First-principles data

PBE+D3(BJ) predicts that a neutral Hf vacancy (site 2 of 2) in Hf2ZrTiS8 (space group P2/m) (24-atom cell) has a mean radial displacement of the defect's first coordination shell (positive outward) of -0.023 Å and a largest host-atom relaxation distance of 0.045 Å. DFT (PBEsol) gives a neutral Si-on-Ge antisite defect (next to 4 Si) in SnSi$_{2}$CGe$_{2}$ (space group P3m1, no. 156) (24-atom cell) a mean radial displacement of the defect's first coordination shell (positive outward) of -0.031 Å and a largest host-atom relaxation distance of 0.043 Å. DFT (PBE) gives a neutral Zr-on-Hf antisite defect in ordered Hf$_{0.5}$Zr$_{0.5}$Mo$_{2}$ (space group F$\bar{4}$3m, no. 216) (24-atom cell) a mean radial displacement of the defect's first coordination shell (positive outward) of 0.004 Å and a largest host-atom relaxation distance of 0.005 Å. DFT (PBEsol) predicts that a neutral Sn vacancy in SnSiO4 (space group Cmmm) (under -1.5% of biaxial strain in the (010) plane ({110} on the underlying tetragonal axes), 24-atom cell) has a mean radial displacement of the defect's first coordination shell (positive outward) of 0.010 Å and a largest host-atom relaxation distance of 0.220 Å. DFT (PBEsol) predicts that a neutral vacancy in hcp Al (36-atom cell) has a mean radial displacement of the defect's first coordination shell (positive outward) of -0.029 Å and a largest host-atom relaxation distance of 0.038 Å. DFT (r2SCAN) predicts that a neutral W vacancy (next to 8 Al and 4 Cu) in W2CuAl5 (space group P4/mmm) (32-atom cell) has a mean radial displacement of the defect's first coordination shell (positive outward) of -0.038 Å and a largest host-atom relaxation distance of 0.135 Å. DFT (r2SCAN) gives a neutral Zn-on-Co antisite defect in Co$_{3}$Zn$_{2}$O$_{8}$ (space group P6$_{3}$mc, no. 186) (26-atom cell) a mean radial displacement of the defect's first coordination shell (positive outward) of 0.120 Å and a largest host-atom relaxation distance of 0.179 Å. DFT (PBE) predicts that a neutral O vacancy (site 1 of 2) in NaO (space group P$\bar{6}$2m, no. 189) (36-atom cell) has a mean radial displacement of the defect's first coordination shell (positive outward) of -0.109 Å and a largest host-atom relaxation distance of 0.197 Å. DFT (PBE) gives a neutral Se vacancy in ordered MnSe$_{0.5}$Te$_{0.5}$ (space group Cm, no. 8) (32-atom cell) a mean radial displacement of the defect's first coordination shell (positive outward) of -0.428 Å and a largest host-atom relaxation distance of 0.563 Å. PBE+D3(BJ) gives a neutral Ga-on-Se antisite defect (site 3 of 4) in ordered In$_{0.25}$Ga$_{0.75}$Se (space group P3m1, no. 156) (32-atom cell) a mean radial displacement of the defect's first coordination shell (positive outward) of 0.087 Å and a largest host-atom relaxation distance of 0.129 Å. DFT (r2SCAN) predicts that a neutral P-on-As antisite defect in In$_{2}$Ga$_{2}$P$_{3}$As (space group R3m, no. 160) (32-atom cell) has a mean radial displacement of the defect's first coordination shell (positive outward) of -0.055 Å and a largest host-atom relaxation distance of 0.065 Å. PBE+D3(BJ) gives a neutral S vacancy (site 1 of 7) in ordered WS$_{1.75}$Se$_{0.25}$ (space group P3m1, no. 156) (48-atom cell) a mean radial displacement of the defect's first coordination shell (positive outward) of -0.044 Å and a largest host-atom relaxation distance of 0.049 Å. DFT (PBE) predicts that a neutral vacancy in Bi-I (32-atom cell) has a mean radial displacement of the defect's first coordination shell (positive outward) of -0.455 Å and a largest host-atom relaxation distance of 0.482 Å. DFT (r2SCAN) predicts that a neutral O vacancy (next to 1 Ge, 1 Si and 1 Sn) in Si$_{2}$SnGeO$_{8}$ (space group Cmm2, no. 35) (24-atom cell) has a mean radial displacement of the defect's first coordination shell (positive outward) of -0.086 Å and a largest host-atom relaxation distance of 0.395 Å. rev-vdW-DF2 gives a neutral Te vacancy (next to 6 Ge) in ScGe$_{2}$SbTe$_{5}$ (space group P3m1, no. 156) (36-atom cell) a mean radial displacement of the defect's first coordination shell (positive outward) of -0.103 Å and a largest host-atom relaxation distance of 0.182 Å. DFT (r2SCAN) gives a neutral O vacancy in anatase HfO$_{2}$ (space group I4$_{1}$/amd, no. 141) (30-atom cell) a mean radial displacement of the defect's first coordination shell (positive outward) of -0.013 Å and a largest host-atom relaxation distance of 0.040 Å. DFT (PBEsol) predicts that a neutral In-on-Al antisite defect in ScInAlN$_{3}$ (space group P3m1, no. 156) (24-atom cell) has a mean radial displacement of the defect's first coordination shell (positive outward) of 0.105 Å and a largest host-atom relaxation distance of 0.109 Å. DFT (PBEsol) predicts that a neutral In vacancy in rock salt InN (space group Fm$\bar{3}$m, no. 225) (32-atom cell) has a mean radial displacement of the defect's first coordination shell (positive outward) of 0.155 Å and a largest host-atom relaxation distance of 0.155 Å. rev-vdW-DF2 gives a neutral S vacancy in WHfS2Te2 (space group P-6m2) (24-atom cell) a mean radial displacement of the defect's first coordination shell (positive outward) of 0.271 Å and a largest host-atom relaxation distance of 0.963 Å. DFT (PBE) predicts that a neutral Al vacancy in InAlPAs (space group Pmm2, no. 25) (32-atom cell) has a mean radial displacement of the defect's first coordination shell (positive outward) of -0.135 Å and a largest host-atom relaxation distance of 0.250 Å. DFT (PBEsol) predicts that a neutral Mo vacancy in MoRu (space group P$\bar{6}$m2, no. 187) (under +1.6% of biaxial strain in the (0001) plane, 36-atom cell) has a mean radial displacement of the defect's first coordination shell (positive outward) of -0.029 Å and a largest host-atom relaxation distance of 0.054 Å. DFT (PBEsol) predicts that a neutral O vacancy (site 2 of 9) in rhombohedral Ca3SiO5 (space group R3m) (27-atom cell) has a mean radial displacement of the defect's first coordination shell (positive outward) of -0.135 Å and a largest host-atom relaxation distance of 0.305 Å. DFT (PBEsol) gives a neutral Se vacancy in KFeSe2 (space group C2/c) (32-atom cell) a mean radial displacement of the defect's first coordination shell (positive outward) of 0.277 Å and a largest host-atom relaxation distance of 0.315 Å. DFT (r2SCAN) predicts that a neutral Se-on-S antisite defect in ordered PbS$_{0.25}$Se$_{0.75}$ (space group P4/mmm, no. 123) (32-atom cell) has a mean radial displacement of the defect's first coordination shell (positive outward) of 0.049 Å and a largest host-atom relaxation distance of 0.061 Å. DFT (PBEsol) predicts that a neutral S vacancy in lautite (CuAsS) (24-atom cell) has a mean radial displacement of the defect's first coordination shell (positive outward) of 0.261 Å and a largest host-atom relaxation distance of 0.507 Å. DFT (r2SCAN) predicts that a neutral N vacancy (site 1 of 6) in InAl2N3 (space group P3m1) (36-atom cell) has a mean radial displacement of the defect's first coordination shell (positive outward) of 0.023 Å and a largest host-atom relaxation distance of 0.549 Å. DFT (PBE) gives a neutral Al vacancy in V$_{6}$AlSb (space group Pm$\bar{3}$, no. 200) (32-atom cell) a mean radial displacement of the defect's first coordination shell (positive outward) of -0.018 Å and a largest host-atom relaxation distance of 0.033 Å. DFT (PBEsol) gives a neutral Sn vacancy in Cs$_{2}$SnBrI$_{5}$ (space group I4mm, no. 107) (36-atom cell) a mean radial displacement of the defect's first coordination shell (positive outward) of -0.007 Å and a largest host-atom relaxation distance of 1.785 Å. DFT (PBE) predicts that a neutral Ga vacancy in Ga$_{2}$AlAs$_{2}$P (space group I$\bar{4}$m2, no. 119) (30-atom cell) has a mean radial displacement of the defect's first coordination shell (positive outward) of -0.159 Å and a largest host-atom relaxation distance of 0.255 Å. DFT (PBEsol) gives a neutral Zn vacancy in ordered Hg$_{0.5}$Zn$_{0.5}$S (space group Cm, no. 8) (under +0.5% of biaxial strain in the (10-10) plane (on the ordered crystal's own axes), 32-atom cell) a mean radial displacement of the defect's first coordination shell (positive outward) of -0.020 Å and a largest host-atom relaxation distance of 0.220 Å. DFT (r2SCAN) gives a neutral Sn-on-Te antisite defect (next to 2 Pb and 4 Sn) in Sn$_{3}$PbTe$_{4}$ (space group Pm$\bar{3}$m, no. 221) (32-atom cell) a mean radial displacement of the defect's first coordination shell (positive outward) of -0.101 Å and a largest host-atom relaxation distance of 0.113 Å. DFT (PBE) gives a neutral In-on-As antisite defect in InGaPAs (space group R3m, no. 160) (28-atom cell) a mean radial displacement of the defect's first coordination shell (positive outward) of 0.121 Å and a largest host-atom relaxation distance of 0.128 Å.